Simulation summary

trigonal Ga2Al4AsBi5 (P3m1, No. 156)
functional: HSE06
calculated band gap: 0.0 eV